Computed values

Q: What does DD-r2SCANH give for BaO$_8$P$_2$Si (C2/m) (pressurized to 3 GPa)?
A: The calculated minimum direct band gap is 9.786 eV.

Q: What does DFT-HSE06 give for wurtzite ZnO (P63mc) (+1.5% shear strain between [1-100] and [11-20])?
A: The calculated minimum direct band gap is 2.490 eV, the elastic strain energy is 0.384 meV atom⁻¹ and the shear stress is 0.687 GPa.
Experimentally, unstrained ZnO (P63mc) has a band gap of 3.2 eV (300 K).

Q: What does r2SCAN+D3(BJ) give for P$_2$Rb$_2$Si (Ibam)?
A: The calculated minimum direct band gap is 2.128 eV.

Task: estimate the HISS result for delafossite copper(I) aluminate (R$\bar{3}$m).
Answer: calculated minimum direct band gap 4.648 eV